Relaxed structures from a DFT study of Te on Ge's site at the perfect screw dislocation in Ge (Fd-3m)

They can include metastable forms and reference structures, such as a clean host or a free molecule. Learned potentials proposed many of the starting structures, and made any amorphous part.

The defect in the dipole's cell (Ge575Te, charge -2), relaxed in r2SCAN:
576
Lattice="21.2816 -19.7002 2.0054 20.7081 19.7002 -2.014 0 0 16.0607" pbc="T T T"
Ge 30.166 10.264 -0.983
Ge 27.834 9.483 -0.755
Ge 13.864 6.896 -0.662
Ge 13.872 9.354 -0.729
Ge 16.19 10.194 -0.587
Ge 23.173 10.285 -0.559
Ge 16.192 12.652 -0.563
Ge 25.486 13.593 -0.6
Ge 18.552 6.13 -0.487
Ge 25.518 6.195 -0.547
Ge 20.864 6.979 -0.47
Ge 20.857 9.438 -0.518
Ge 23.168 12.746 -0.514
Ge 18.503 13.5 -0.479
Ge 18.585 3.673 -0.334
Ge 18.483 15.958 -0.348
Ge 20.786 16.817 -0.321
Ge 20.725 19.273 -0.073
Ge 16.448 0.374 -0.026
Ge 40.822 0.395 -0.019
Ge 14.193 -0.485 0.072
Ge 5.84 0.479 0.083
Ge 30.104 0.549 0.329
Ge 36.314 3.697 0.292
Ge 25.758 -3.66 0.401
Ge 14.121 -2.945 0.385
Ge 5.711 2.925 0.355
Ge 28.076 -2.814 0.548
Ge 8.041 3.669 0.603
Ge 11.841 -3.873 0.667
Te 33.885 2.61 0.652
Ge 8.046 6.148 0.72
Ge 11.824 -6.293 0.754
Ge 30.458 -6.977 0.863
Ge 31.333 7.01 0.948
Ge 10.358 9.414 0.999
Ge 31.342 9.462 0.981
Ge 9.467 -6.978 1.09
Ge 10.362 6.95 1.076
Ge 32.774 -6.177 1.215
Ge 12.695 10.186 1.23
Ge 32.772 -3.697 1.318
Ge 28.982 6.287 1.254
Ge 26.673 10.295 1.302
Ge 7.067 -2.77 1.438
Ge 12.753 2.786 1.398
Ge 28.924 3.868 1.37
Ge 15.05 6.097 1.396
Ge 17.365 9.392 1.437
Ge 24.348 9.472 1.432
Ge 26.675 12.762 1.354
Ge 15.015 13.47 1.429
Ge 22.038 6.164 1.546
Ge 17.37 6.934 1.493
Ge 24.352 7.013 1.469
Ge 19.68 10.238 1.488
Ge 19.673 12.697 1.523
Ge 21.985 13.544 1.517
Ge 4.755 -3.64 1.567
Ge 35.114 -2.981 1.551
Ge 26.664 2.921 1.616
Ge 15.068 3.635 1.563
Ge 10.763 -0.569 1.678
Ge 19.759 2.851 1.707
Ge 22.061 3.704 1.69
Ge 21.956 16.001 1.656
Ge 34.99 -0.539 1.822
Ge 37.299 0.361 1.944
Ge 26.638 0.458 1.909
Ge 17.543 -0.457 2.041
Ge 24.381 -0.4 1.997
Ge 2.297 0.436 1.976
Ge 12.979 0.367 1.989
Ge 19.844 0.398 1.987
Ge 6.975 -0.337 2.113
Ge 20.054 -16.85 2.252
Ge 22.354 -15.988 2.276
Ge 22.24 -3.7 2.299
Ge 17.598 -2.914 2.278
Ge 24.545 -2.847 2.342
Ge 37.277 2.814 2.339
Ge 22.323 -13.529 2.423
Ge 19.96 -6.999 2.437
Ge 22.273 -6.156 2.447
Ge 15.292 -3.76 2.393
Ge 4.544 3.742 2.37
Ge 17.673 -12.756 2.476
Ge 24.636 -12.685 2.502
Ge 17.655 -10.295 2.531
Ge 24.634 -10.225 2.536
Ge 19.972 -9.458 2.477
Ge 15.303 -6.215 2.533
Ge 15.338 -13.56 2.57
Ge 26.957 -6.92 2.613
Ge 10.629 -2.893 2.615
Ge 12.976 -9.491 2.745
Ge 26.95 -9.379 2.675
Ge 12.987 -7.041 2.749
Ge 29.309 -3.649 2.684
Ge 9.201 3.011 2.734
Ge 29.295 -6.121 2.809
Ge 32.303 3.854 2.811
Ge 32.483 6.256 2.94
Ge 9.105 0.602 3.039
Ge 30.087 0.637 2.977
Ge 30.162 10.291 3.05
Ge 33.981 -7.06 3.222
Ge 8.297 -6.121 3.169
Ge 11.547 6.106 3.152
Ge 8.318 -3.648 3.289
Ge 31.618 -2.889 3.348
Ge 30.067 3.052 3.347
Ge 11.549 3.639 3.312
Ge 27.828 7.036 3.319
Ge 13.866 9.39 3.291
Ge 27.835 9.494 3.297
Ge 13.87 6.924 3.359
Ge 16.192 10.203 3.427
Ge 16.186 12.661 3.448
Ge 25.485 13.579 3.402
Ge 18.546 6.119 3.525
Ge 25.511 6.203 3.479
Ge 20.86 6.97 3.541
Ge 20.855 9.43 3.493
Ge 23.171 10.276 3.454
Ge 23.169 12.735 3.496
Ge 18.498 13.511 3.535
Ge 36.289 -3.772 3.566
Ge 3.551 -2.84 3.633
Ge 16.264 2.813 3.63
Ge 25.509 3.747 3.619
Ge 38.592 -2.918 3.677
Ge 23.216 2.89 3.728
Ge 18.575 3.66 3.678
Ge 18.477 15.972 3.667
Ge 20.782 16.821 3.697
Ge 38.537 -0.457 3.904
Ge 27.958 -0.335 3.867
Ge 33.943 0.411 3.928
Ge 3.387 -0.394 3.974
Ge 21.006 -0.426 4.025
Ge 16.309 0.365 3.995
Ge 23.287 0.435 3.994
Ge 40.839 0.397 3.968
Ge 20.7 19.275 3.967
Ge 13.992 -0.502 4.12
Ge 5.643 0.464 4.064
Ge 23.525 -16.81 4.257
Ge 18.88 -16.032 4.299
Ge 18.767 -3.733 4.301
Ge 21.071 -2.88 4.277
Ge 31.751 -0.564 4.293
Ge 21.153 -12.722 4.443
Ge 18.791 -6.19 4.439
Ge 25.747 -3.638 4.415
Ge 14.121 -2.945 4.401
Ge 5.712 2.925 4.372
Ge 36.021 3.65 4.386
Ge 18.837 -13.571 4.461
Ge 25.808 -13.502 4.512
Ge 21.143 -10.261 4.487
Ge 23.461 -9.417 4.529
Ge 16.477 -7.029 4.527
Ge 23.455 -6.955 4.48
Ge 28.061 -2.767 4.539
Ge 33.676 2.847 4.538
Ge 16.478 -9.486 4.556
Ge 25.775 -6.106 4.575
Ge 11.787 -3.684 4.645
Ge 14.142 -12.774 4.655
Ge 28.129 -12.686 4.683
Ge 14.161 -10.321 4.7
Ge 28.129 -10.228 4.697
Ge 7.988 3.859 4.657
Ge 8.002 6.278 4.75
Ge 11.779 -6.162 4.758
Ge 30.465 -6.987 4.881
Ge 30.459 -9.446 4.956
Ge 31.308 7.05 4.988
Ge 10.363 9.424 5.014
Ge 31.329 9.492 5.026
Ge 9.46 -6.95 5.124
Ge 10.358 6.966 5.083
Ge 32.821 -6.295 5.213
Ge 32.831 -3.872 5.289
Ge 29.01 6.179 5.29
Ge 12.693 10.204 5.273
Ge 26.65 10.325 5.322
Ge 7.078 -2.811 5.421
Ge 12.767 2.747 5.443
Ge 28.937 3.702 5.443
Ge 15.05 6.081 5.408
Ge 17.37 9.383 5.445
Ge 26.656 12.778 5.379
Ge 15.016 13.48 5.443
Ge 17.371 6.924 5.507
Ge 24.34 7.015 5.49
Ge 24.339 9.474 5.452
Ge 19.684 10.236 5.499
Ge 19.679 12.697 5.529
Ge 21.994 13.546 5.527
Ge 4.763 -3.661 5.568
Ge 35.108 -2.927 5.559
Ge 15.078 3.615 5.583
Ge 22.029 6.168 5.563
Ge 9.079 0.555 5.683
Ge 19.748 2.852 5.725
Ge 26.638 2.927 5.655
Ge 22.047 3.71 5.711
Ge 21.971 16.006 5.663
Ge 35.175 -0.454 5.844
Ge 26.818 0.479 5.898
Ge 17.537 -0.46 6.007
Ge 6.864 -0.384 5.977
Ge 24.506 -0.392 6.009
Ge 2.292 0.433 6.042
Ge 19.82 0.398 5.976
Ge 37.439 0.375 5.97
Ge 12.869 0.325 6.155
Ge 20.055 -16.85 6.268
Ge 22.357 -15.997 6.289
Ge 22.246 -3.692 6.319
Ge 17.59 -2.914 6.284
Ge 37.258 2.82 6.312
Ge 22.329 -13.537 6.437
Ge 15.287 -3.764 6.413
Ge 24.556 -2.839 6.368
Ge 4.542 3.74 6.381
Ge 17.657 -12.756 6.493
Ge 24.643 -12.691 6.518
Ge 17.65 -10.297 6.546
Ge 19.968 -9.456 6.496
Ge 19.961 -6.997 6.456
Ge 15.303 -6.219 6.541
Ge 22.277 -6.151 6.465
Ge 15.338 -13.592 6.603
Ge 24.633 -10.233 6.551
Ge 26.953 -6.95 6.621
Ge 9.204 2.884 6.599
Ge 12.97 -9.486 6.733
Ge 26.958 -9.417 6.683
Ge 12.979 -7.028 6.715
Ge 29.273 -3.662 6.668
Ge 32.48 3.647 6.713
Ge 29.277 -6.131 6.816
Ge 10.631 -3.017 6.778
Ge 31.721 -0.613 6.932
Ge 32.51 6.122 6.871
Ge 10.733 -0.608 7.065
Ge 30.151 10.296 7.081
Ge 8.274 -6.113 7.201
Ge 31.623 -3.027 7.22
Ge 11.527 6.1 7.158
Ge 33.977 -7.038 7.284
Ge 8.279 -3.648 7.341
Ge 11.511 3.63 7.292
Ge 27.815 7.049 7.293
Ge 13.873 9.353 7.296
Ge 27.824 9.499 7.288
Ge 30.174 2.89 7.409
Ge 13.865 6.896 7.366
Ge 16.193 10.188 7.431
Ge 16.198 12.643 7.444
Ge 25.486 13.595 7.434
Ge 18.553 6.129 7.545
Ge 25.508 6.202 7.492
Ge 20.857 9.439 7.514
Ge 23.172 10.286 7.474
Ge 23.168 12.747 7.518
Ge 18.506 13.499 7.544
Ge 36.282 -3.761 7.559
Ge 3.574 -2.844 7.638
Ge 20.865 6.979 7.563
Ge 38.586 -2.916 7.698
Ge 16.281 2.822 7.658
Ge 23.204 2.891 7.745
Ge 18.585 3.673 7.702
Ge 25.497 3.746 7.656
Ge 18.488 15.957 7.67
Ge 20.792 16.815 7.701
Ge 33.859 0.33 7.819
Ge 20.735 19.27 7.944
Ge 38.535 -0.461 7.965
Ge 3.531 -0.394 7.992
Ge 20.979 -0.427 8.016
Ge 27.845 -0.389 8.019
Ge 16.45 0.375 8.006
Ge 23.277 0.432 7.965
Ge 40.817 0.399 8.008
Ge 14.194 -0.484 8.104
Ge 5.845 0.476 8.11
Ge 23.52 -16.809 8.281
Ge 18.86 -16.025 8.3
Ge 18.757 -3.73 8.314
Ge 21.062 -2.88 8.289
Ge 30.062 0.553 8.311
Ge 25.751 -3.662 8.431
Ge 14.122 -2.943 8.418
Ge 5.717 2.922 8.382
Ge 36.062 3.618 8.394
Ge 18.84 -13.568 8.468
Ge 25.811 -13.503 8.536
Ge 21.154 -12.723 8.453
Ge 21.143 -10.265 8.499
Ge 23.459 -9.421 8.542
Ge 16.466 -7.035 8.543
Ge 23.452 -6.963 8.495
Ge 18.781 -6.19 8.454
Ge 16.471 -9.493 8.572
Ge 25.772 -6.125 8.586
Ge 28.067 -2.814 8.58
Ge 33.745 2.754 8.55
Ge 8.046 3.668 8.631
Ge 14.137 -12.774 8.653
Ge 14.142 -10.306 8.713
Ge 28.126 -10.213 8.743
Ge 11.841 -3.87 8.7
Ge 8.047 6.146 8.749
Ge 28.124 -12.667 8.75
Ge 11.823 -6.288 8.789
Ge 30.46 -6.978 8.89
Ge 30.462 -9.442 8.973
Ge 31.347 6.968 8.957
Ge 10.358 9.411 9.027
Ge 31.354 9.433 9.012
Ge 9.462 -6.954 9.144
Ge 10.363 6.948 9.105
Ge 32.777 -6.18 9.243
Ge 32.782 -3.703 9.343
Ge 28.991 6.281 9.277
Ge 12.695 10.18 9.258
Ge 26.668 10.3 9.344
Ge 12.752 2.787 9.428
Ge 28.99 3.862 9.373
Ge 15.049 6.098 9.426
Ge 26.671 12.767 9.393
Ge 15.026 13.437 9.438
Ge 7.067 -2.769 9.472
Ge 17.368 6.935 9.522
Ge 24.35 7.017 9.51
Ge 17.363 9.393 9.464
Ge 24.344 9.476 9.469
Ge 19.677 10.24 9.518
Ge 21.983 13.545 9.547
Ge 4.755 -3.639 9.6
Ge 35.119 -2.964 9.577
Ge 26.707 2.922 9.641
Ge 15.066 3.637 9.595
Ge 22.038 6.166 9.583
Ge 19.671 12.697 9.551
Ge 10.763 -0.567 9.71
Ge 19.755 2.852 9.749
Ge 22.056 3.706 9.738
Ge 21.955 16.002 9.685
Ge 35.002 -0.517 9.833
Ge 26.634 0.457 9.943
Ge 24.377 -0.399 10.03
Ge 2.305 0.435 9.999
Ge 12.979 0.369 10.02
Ge 19.843 0.398 10.023
Ge 37.313 0.362 9.978
Ge 17.543 -0.458 10.075
Ge 6.975 -0.337 10.145
Ge 20.041 -16.846 10.271
Ge 22.345 -15.988 10.301
Ge 22.237 -3.702 10.33
Ge 17.596 -2.915 10.31
Ge 37.271 2.813 10.334
Ge 15.291 -3.762 10.425
Ge 24.541 -2.847 10.372
Ge 4.549 3.741 10.393
Ge 22.322 -13.53 10.452
Ge 17.653 -12.771 10.502
Ge 24.635 -12.686 10.532
Ge 19.964 -9.465 10.508
Ge 19.956 -7.005 10.468
Ge 22.27 -6.159 10.478
Ge 15.332 -13.614 10.597
Ge 17.647 -10.31 10.559
Ge 24.633 -10.227 10.565
Ge 26.956 -6.925 10.642
Ge 15.302 -6.218 10.563
Ge 10.627 -2.891 10.648
Ge 26.949 -9.383 10.704
Ge 29.308 -3.661 10.71
Ge 32.562 3.62 10.734
Ge 12.98 -9.497 10.775
Ge 12.987 -7.047 10.78
Ge 29.294 -6.13 10.837
Ge 9.201 3.012 10.765
Ge 32.547 6.094 10.881
Ge 30.095 0.593 10.953
Ge 9.103 0.603 11.071
Ge 30.178 10.258 11.081
Ge 33.982 -7.068 11.248
Ge 8.292 -6.111 11.216
Ge 11.545 6.106 11.183
Ge 8.315 -3.64 11.331
Ge 30.208 2.998 11.291
Ge 11.547 3.639 11.342
Ge 13.864 9.389 11.322
Ge 27.843 9.481 11.326
Ge 31.621 -2.918 11.372
Ge 13.868 6.924 11.39
Ge 27.846 7.021 11.351
Ge 25.479 13.583 11.436
Ge 25.524 6.2 11.51
Ge 20.85 9.433 11.526
Ge 16.191 10.2 11.456
Ge 23.165 10.28 11.488
Ge 16.187 12.654 11.475
Ge 23.163 12.739 11.53
Ge 36.314 -3.82 11.554
Ge 25.553 3.743 11.649
Ge 18.542 6.124 11.557
Ge 20.856 6.974 11.574
Ge 18.498 13.506 11.566
Ge 38.604 -2.932 11.698
Ge 3.549 -2.838 11.664
Ge 16.258 2.813 11.662
Ge 18.567 3.664 11.712
Ge 18.479 15.966 11.697
Ge 20.782 16.82 11.727
Ge 23.245 2.891 11.76
Ge 38.571 -0.471 11.913
Ge 27.968 -0.348 11.887
Ge 3.386 -0.393 12.003
Ge 33.988 0.319 11.964
Ge 16.307 0.365 12.027
Ge 23.294 0.436 12.031
Ge 40.864 0.391 11.987
Ge 20.705 19.273 11.998
Ge 21.01 -0.425 12.059
Ge 5.641 0.465 12.094
Ge 13.99 -0.503 12.151
Ge 23.533 -16.811 12.274
Ge 18.873 -16.034 12.318
Ge 18.767 -3.735 12.332
Ge 21.072 -2.88 12.308
Ge 31.759 -0.593 12.289
Ge 25.746 -3.642 12.442
Ge 14.119 -2.947 12.432
Ge 5.71 2.926 12.4
Ge 36.086 3.637 12.403
Ge 18.835 -13.574 12.484
Ge 25.808 -13.503 12.541
Ge 21.15 -12.724 12.471
Ge 21.142 -10.263 12.516
Ge 23.455 -6.957 12.51
Ge 18.79 -6.194 12.47
Ge 16.479 -9.495 12.585
Ge 23.46 -9.419 12.558
Ge 16.476 -7.036 12.556
Ge 25.774 -6.11 12.604
Ge 28.061 -2.778 12.564
Ge 33.802 2.726 12.614
Ge 14.161 -12.792 12.659
Ge 28.129 -12.688 12.712
Ge 14.163 -10.335 12.729
Ge 28.128 -10.232 12.727
Ge 11.786 -3.688 12.676
Ge 7.986 3.859 12.688
Ge 11.78 -6.167 12.787
Ge 8.001 6.278 12.781
Ge 30.462 -6.996 12.911
Ge 30.457 -9.453 12.985
Ge 31.37 6.927 12.977
Ge 10.361 9.423 13.046
Ge 31.361 9.404 13.028
Ge 10.357 6.965 13.115
Ge 9.466 -6.971 13.155
Ge 32.819 -6.314 13.243
Ge 32.832 -3.896 13.316
Ge 29.045 6.146 13.31
Ge 12.691 10.2 13.306
Ge 26.655 10.317 13.348
Ge 29.068 3.667 13.443
Ge 15.048 6.082 13.44
Ge 26.657 12.773 13.406
Ge 7.072 -2.804 13.456
Ge 12.762 2.747 13.475
Ge 17.366 6.929 13.54
Ge 24.345 7.012 13.518
Ge 17.364 9.39 13.482
Ge 24.341 9.472 13.479
Ge 19.68 10.238 13.533
Ge 15.021 13.456 13.481
Ge 4.757 -3.657 13.602
Ge 35.149 -3.052 13.556
Ge 15.073 3.615 13.615
Ge 22.031 6.168 13.591
Ge 19.675 12.698 13.565
Ge 21.989 13.549 13.561
Ge 9.075 0.556 13.715
Ge 19.751 2.853 13.75
Ge 26.726 2.918 13.665
Ge 22.054 3.71 13.733
Ge 21.965 16.009 13.699
Ge 35.278 -0.623 13.777
Ge 26.85 0.47 13.929
Ge 17.537 -0.462 14.037
Ge 6.859 -0.379 14.012
Ge 24.526 -0.39 14.041
Ge 37.485 0.337 13.983
Ge 19.82 0.398 14.007
Ge 2.294 0.433 14.073
Ge 12.867 0.325 14.185
Ge 20.081 -16.855 14.268
Ge 22.374 -15.996 14.305
Ge 22.251 -3.691 14.348
Ge 17.589 -2.916 14.315
Ge 37.362 2.796 14.275
Ge 15.286 -3.769 14.443
Ge 24.563 -2.839 14.398
Ge 4.541 3.741 14.411
Ge 22.331 -13.537 14.464
Ge 17.66 -12.76 14.52
Ge 24.643 -12.691 14.547
Ge 19.97 -9.457 14.526
Ge 19.963 -6.997 14.487
Ge 22.279 -6.15 14.494
Ge 15.342 -13.602 14.623
Ge 17.652 -10.3 14.576
Ge 24.633 -10.235 14.579
Ge 15.302 -6.225 14.571
Ge 9.2 2.885 14.632
Ge 26.957 -9.42 14.713
Ge 12.977 -7.038 14.743
Ge 26.95 -6.955 14.651
Ge 29.271 -3.675 14.692
Ge 32.474 3.621 14.735
Ge 12.977 -9.497 14.757
Ge 29.274 -6.141 14.846
Ge 10.63 -3.018 14.807
Ge 31.709 -0.632 14.924
Ge 32.536 6.111 14.958
Ge 10.731 -0.609 15.095
Ge 8.275 -6.118 15.223
Ge 31.619 -3.042 15.242
Ge 11.526 6.101 15.19
Ge 33.975 -7.043 15.319
Ge 11.507 3.631 15.325
Ge 27.831 7.032 15.31
Ge 8.278 -3.651 15.367
Ge 30.184 2.889 15.526
Ge 36.292 -3.793 15.603
Ge 38.589 -2.928 15.733
Ge 3.569 -2.841 15.671
Ge 33.963 0.061 15.698
Ge 16.28 2.821 15.685
Ge 25.525 3.738 15.655
Ge 23.222 2.889 15.755
Ge 38.543 -0.474 16.005
Ge 3.526 -0.392 16.028
Ge 20.984 -0.426 16.043
Ge 23.285 0.432 15.991
Ge 27.878 -0.386 16.059
Ge 23.52 -16.809 16.309
Ge 18.933 -16.025 16.314
Ge 18.76 -3.728 16.343
Ge 21.066 -2.879 16.318
Ge 18.847 -13.568 16.495
Ge 21.16 -12.721 16.483
Ge 21.147 -10.262 16.529
Ge 23.455 -6.961 16.526
Ge 18.784 -6.188 16.483
Ge 25.81 -13.502 16.567
Ge 16.476 -9.491 16.602
Ge 23.463 -9.42 16.572
Ge 16.469 -7.033 16.574
Ge 25.775 -6.123 16.616
Ge 14.147 -12.766 16.672
Ge 14.146 -10.298 16.745
Ge 28.123 -12.666 16.782
Ge 28.125 -10.213 16.774
Ge 30.461 -9.441 17.005
